{"formula": "Ge3Si", "sg": "R3m", "case": "Pb substituting for Ge (site 4 of 12), 1 in 36", "xc": "HSE06 hybrid DFT", "remark": "doubtful: it includes the strain energy of another functional's geometry", "substitutional energy [eV]": 1.00}